* perovskite CaTiO3, (110) film clamped to the lattice of SrRuO3, space group Pna21, pseudocubic axes a ≤ b: PBEsol on r²SCAN+rVV10 geometries (remark: this method missed its lab check) optical permittivity along a 6.16, optical permittivity along b 6.16, optical permittivity along c 5.71
* ZrO₂:(Lu,Nb) in the polar Pca2₁ phase, on 6.25% and 6.25% of cation sites respectively, fully relaxed, one Zr₂₈Lu₂Nb₂O₆₄ special quasirandom structure (SQS), single-domain, x_1 along the long axis and x_3 along P, with P referenced to fluorite: LDA (remark: not checked against measurements) elastic constant C44 85 GPa, elastic constant C55 91 GPa, elastic constant C66 128 GPa
* an interstitial O2 molecule in amorphous InGaZnO4 of low density (5.53 g/cm³), charge -1, as a superoxide ion, with O bonded to Zn at 2.08 Å, Zn at 2.15 Å, and O bonded to Zn at 2.29 Å: r²SCAN (remark: a learned potential made the glass) O-O bond length 1.328 Å, highest harmonic wavenumber of the defect's atoms, with the host held 1176 cm-1, mean Bader charge of that O -0.39 e
* clean W(110) surface, reaction Ru(tmm)(CO)3 → C7H5O3Ru* + H* (by C-H scission; Ru(tmm)(CO)3 = tricarbonyl(trimethylenemethane)ruthenium) at a full inhibitor layer of aniline (bound by aniline → C6H6N* + ½ H2; 2.0 per nm²), less one molecule per cell,, cell footprint 1.48 nm², gas pressure set to 10 Pa: transition-state theory on optB88-vdW//r²SCAN+rVV10 (remark: not checked against measurements; with estimated vibrations) Arrhenius activation energy of the reaction from the adsorbed state (250 °C) 0.39 eV, log10 of the rate constant of the reaction from the adsorbed state in s⁻¹ (250 °C) 9.3, log10 of the reverse rate constant in s⁻¹ (250 °C) 4.0, log10 of the reaction probability per collision (250 °C) 0.0
* N_2O≡Si dangling bond near the Si(001)/Si₄O₅N₂ interface, 4.1 Å into the amorphous Si4O5N2 from interface 1, total charge 0, reaction: Si-H + H2O → Si-OH + H2: HSE06 + transition-state theory with a kT/h prefactor (remark: one path at one site in one model; an end point may not be fully relaxed; not checked against measurements) log10 of the zero-point-corrected reverse rate per second (at 125 °C) -14.5, log10 of the zero-point-corrected reverse rate per second (at 400 °C) -3.0
* H₂S adsorbate on a bare β-Ga₂O₃(010) slab, non-dissociative adsorption, θ = 0.73 nm⁻²: r²SCAN+rVV10 (remark: not checked against measurements; the surface is metastable, as it has a lower form; at best metastable, as a reacted form is lower in r2SCAN+rVV10) adsorption energy (negative if bound) -1.07 eV
* aqueous GeCl₂(OH)-OGeH₃ + HCl reaction (Ge–O cleavage, GeO₂ cluster model), associative reaction path, 1 M etchant as a preformed complex, 3 added explicit waters: ωB97M-V/SMD//B3LYP-D4 (remark: this method missed its lab check; in ωB97M-V/SMD it lies below a neighboring minimum, so is no barrier from that side) Gibbs energy of the second transition state relative to the separated reactants (H transfer, 25 °C) 26.3 kJ/mol
* ordered Hf₀.₅Zr₀.₅O₂ (space group Cmmm), Au incorporated on the Hf sublattice: r²SCAN distance from the Au atom to its nearest neighbour, O (charge -3) 2.06 Å, displacement of the Au atom from the lattice site (charge -3) 1.05 Å
* [Cr(NH₃)₃(OH)(H₂O)₂]2+ (solvent: water), octahedrally coordinated, quartet spin state: B3LYP-D4/C-PCM with no outer waters highest harmonic wavenumber 3810 cm-1
* Cu (space group Fm-3m), Ir on Cu's site: RPBE on r²SCAN geometries (remark: not checked against measurements) solution energy (against bulk Ir) 0.33 eV
* amorphous MoO₃ with 4.1 OH/nm² (model of the native oxide on Mo), reaction O-H* + MoO2Cl2 → O-MoO2Cl* + HCl at a full inhibitor layer of 3-hexyne (bound by hexyne + H* → C6H11*; 2.7 per nm²), cell footprint 1.46 nm², gas pressure set to 10 Pa: transition-state theory on rev-vdW-DF2//r²SCAN+rVV10 (remark: not checked against measurements; from a constrained structure, not a true saddle; one patch of a glass that a learned potential made; the products lie above the transition state; with estimated vibrations) Arrhenius activation energy of the reaction from the adsorbed state (400 °C) 0.82 eV, log10 of the rate constant of the reaction from the adsorbed state in s⁻¹ (400 °C) 7.1, log10 of the reaction probability per collision (400 °C) -7.2
* gas-phase reaction AlMe2(tBu) → AlHMe2 + Me2C=CH2: transition-state theory on PBE0-D3(BJ) (remark: not checked against measurements) log10 of the high-pressure rate constant in s⁻¹ (200 °C) -1.4, log10 of the high-pressure rate constant in s⁻¹ (300 °C) 1.0, log10 of the high-pressure rate constant in s⁻¹ (400 °C) 2.7
* the reaction NbI5* + SiCl3* → NbI4* + SiCl3I* on Si-terminated NbSi2(10-12): RPBE//rev-vdW-DF2 (remark: further bonds break past the saddle) activation barrier from the separately adsorbed reactants 0.74 eV
* a-Si₃N₄ with 4.3 NH₂/nm² and 4.3 NH/nm², reaction WF6 → WF5* + F* at a full inhibitor layer of acetic acid (bound by AcOH + NH2* → C2H3O2* + NH3; 4.3 per nm²), less one molecule per cell,, cell footprint 1.16 nm², gas pressure set to 10 Pa: transition-state theory on optB88-vdW//r²SCAN+rVV10 (remark: not checked against measurements; its edge-sharing tetrahedra may be unusually reactive; one patch of a glass that a learned potential made; the slab has a lower form; with estimated vibrations) Arrhenius activation energy of the reaction from the adsorbed state (400 °C) 0.73 eV, log10 of the rate constant of the reaction from the adsorbed state in s⁻¹ (400 °C) 7.3, log10 of the reverse rate constant in s⁻¹ (400 °C) 4.2, log10 of the forward rate per site in s⁻¹, ignoring the reverse reaction (400 °C) -0.7
* the gas-phase dissociative electron attachment e⁻ + CCl3I → CCl3 + I⁻: ωB97M-V//ωB97X-D3(BJ) (remark: not checked against measurements) thermochemical threshold energy at 0 K -1.37 eV
* La–Ti co-doped polar o-phase HfO₂ (Pca2_1) with La on 12.5% and Ti on 6.25% of cation sites, compensated by vacancies on 3.12% of O sites, fully relaxed, one Hf₂₆La₄Ti₂O₆₂ special quasirandom structure (SQS), single-domain, x_1 along the long axis and x_3 along P, with P referenced to fluorite: r²SCAN+rVV10 (remark: not checked against measurements; the polar phase is strongly distorted; functionals disagree widely) piezoelectric constant e33 -0.98 C/m²
* CH₂NH_ads on platinum (111): rev-vdW-DF2 zero-point energy change on adsorption 0.09 eV, net Bader charge on the adsorbate -0.14 e, work function change on adsorption (one adsorbate per 1.29 nm²) -0.61 eV, highest harmonic wavenumber of the adsorbate 3336 cm-1
* clean Sc₂O₃(111) surface of the bixbyite phase, reaction Sc* + SiCl4(g) → [1 Si in Sc's place, with 1 Cl adsorbed]* + ScCl3(g) at a top Sc atom (originally bonded to 5 O), lateral cell area of 1.67 nm²: r²SCAN+rVV10 (remark: not checked against measurements) reaction energy of the conversion -1.10 eV
* α-quartz SiO₂ (space group P3₂21), C interstitial defect, charge -1, spin 1/2, about C1 symmetry, nucleus: Si with 5 O at 1.64 to 1.84 Å, 3.01 Å from the atom with the most spin: DD-PBE0 on HSE06 geometries (remark: the isotropic part lacks core polarization) isotropic ²⁹Si hyperfine coupling a -30.7 MHz, axial ²⁹Si hyperfine coupling b (A∥ = a + 2b) -3.07 MHz
* AlCu (space group C2/m), Si incorporated on the Al sublattice, the 4i Al position whose shortest interatomic distance is 2.43 Å, to Cu, lattice parameter β = 125°: r²SCAN relaxation volume (240-site supercell) -1.7 Å³, distance from the defect atom to the nearest Cu atom 2.38 Å, displacement of the Si defect atom from the center of its site 0.06 Å, Bader charge of the Si defect atom -0.27 e
* SiBCN (amorphous, 8 at% H, model formula Si₂₈B₂₄N₅₄C₈H₁₀), one Kr atom, at the diffusion bottleneck of one supercell, ring containing 5 Si, 4 B, 1 C and 8 N, centred 1.68 Å from the nearest atom of the undistorted network, closest approach Kr···H 1.94 Å: PBE0-D3(BJ) on r²SCAN+rVV10 geometries (remark: not checked against measurements; the glass is a bond-switching model) barrier to permeation (highest point of the easiest path through the glass, relative to the free gas) 1.01 eV, barrier to diffusion (highest point of the easiest path through the glass, relative to the lowest site) 1.33 eV
* reaction Ir(MeCp)(chd)* → Ir(MeCp)* + chd* on Ir(211), chd: 1,3-cyclohexadiene: optB88-vdW//rev-vdW-DF2 (remark: the same calculation in rev-vdW-DF2 missed its lab check; DFT didn't follow the whole path; an earlier saddle may be higher) activation barrier from the adsorbed reactant 0.53 eV, energy of the transition state relative to the gas-phase reactant -4.24 eV
* Si, Zn–C complex (Zn_Si–C_Si), charge -2, C3v symmetry, local vibrational mode: the only one, 2-fold degenerate: r²SCAN share of the mode's kinetic energy (on the defect's C) 0.81, share of the mode's kinetic energy (on a Si 1.93 Å from the defect's C, the highest in share of 3 such) 0.06, share of the mode's kinetic energy (on a Si 1.93 Å from the defect's C, the 2nd highest in share of 3 such) 0.06, share of the mode's kinetic energy (on a Si 1.93 Å from the defect's C, the 3rd highest in share of 3 such) 0.06
* CH₃C(CH)O* on N/Ti-terminated TiN(100): rev-vdW-DF2 shortest bond from adsorbate C to surface Ti 2.10 Å, shortest bond from adsorbate O to surface Ti 1.90 Å, C-H bond length within the adsorbate 1.10 Å, longest C-C bond length within the adsorbate 1.51 Å, C-O bond length within the adsorbate 1.34 Å
* surface reaction MoF₂* + H* → MoF* + HF* on the Si-terminated (112) surface of tetragonal MoSi₂: harmonic transition-state theory on optB88-vdW//rev-vdW-DF2 (remark: the same calculation in rev-vdW-DF2 missed its lab check on barriers; the surface itself rearranges) log10 of the forward rate constant in s⁻¹ (200 °C, per site at unit coverages) 6.0, log10 of the forward rate constant in s⁻¹ (300 °C, per site at unit coverages) 7.3, log10 of the forward rate constant in s⁻¹ (400 °C, per site at unit coverages) 8.2, log10 of the backward rate constant in s⁻¹ (300 °C, per site at unit coverages) 6.1
* the gas-phase ion-pair formation e⁻ + CoCp(NH3) → CoCp⁻ + NH3⁺ + e⁻: PBE0-D3(BJ)//ωB97X-D3(BJ) (remark: not checked against measurements; a structure keeps a stray imaginary mode) thermochemical threshold energy at 0 K 10.52 eV
* unsupported 3-cation-layer (111) slab cleaved from ferroelectric o-ZrO₂ (Pca21), pristine surfaces, polar along [001], lateral lattice parameters relaxed, initial cell areas, faces identified by the initial polarization: r²SCAN on r²SCAN+rVV10 geometries (remark: not checked against measurements; the film left that phase as it relaxed, and what it became depends on the search) excess energy per surface area (mean of both faces, relative to the crystal) 1.056 J/m², energy relative to the bulk monoclinic (P21/c) phase 552.6 meV per cation, vacuum level at the polarization's positive face minus that at its negative face 0.00 eV
* parallel bilayer of GaSe-type AlS on H-MoTe2 in AbA CaaC stacking, sites labeled bottom to top, uppercase for anions and lowercase for cations, strained to the same lattice parameter: rev-vdW-DF2 (remark: not checked against measurements) electrostatic potential step (vacuum above minus below) 50.2 mV, interlayer shear mode of rigid layers 16.1 cm-1, interlayer breathing mode of rigid layers 32.6 cm-1
* Cl⁺ + Re + 2e⁻ channel in the electron ionization of gas-phase ReCl: CCSD(T)//ωB97X-D3(BJ) (remark: not checked against measurements; includes a large, rough spin-orbit shift; a ground state's spin is unsure) thermochemical threshold energy at 0 K 16.08 eV
* polar orthorhombic (Pca21) HfO2 with Gd on 6.25% of the cation sites, Sc on 6.25% of the cation sites and compensating vacancies on 3.12% of the O sites, stress-free, one quasi-random Hf28Gd2Sc2O62 cell: HSE06 mean static permittivity (at fixed strain) 21.0, static permittivity along the long axis a (at fixed strain) 18.7, static permittivity along b (at fixed strain) 21.4, static permittivity along the polar axis c (at fixed strain) 23.0
* silicon nitride wet-etch step in which aqueous H₃O⁺ breaks the Si-N bond of the model cluster Si(OH)₃-NHSiH₃ by acid hydrolysis, microsolvated by 3 extra waters, 1 mol/L etchant, associative route: DLPNO-CCSD(T)/CBS//B3LYP-D4 plus ωB97M-V/SMD solvation (remark: this method missed its lab check; the change with temperature is unreliable; ωB97M-V's Si-N barriers are far below those from measured etch rates) log10 of the Eyring rate per bond in s⁻¹ (80 °C, 1 mol/L of etchant) 4.0, log10 of the Eyring rate per bond in s⁻¹ (160 °C, 1 mol/L of etchant) 3.6
* the reaction MoF* → Mo* + F* on Mo(110): harmonic transition-state theory on rev-vdW-DF2 (remark: this method missed its lab check on barriers) log10 of the forward rate constant in s⁻¹ (200 °C) 6.5, log10 of the forward rate constant in s⁻¹ (300 °C) 7.6, log10 of the forward rate constant in s⁻¹ (400 °C) 8.3, log10 of the backward rate constant in s⁻¹ (300 °C, per site at unit coverages) 9.4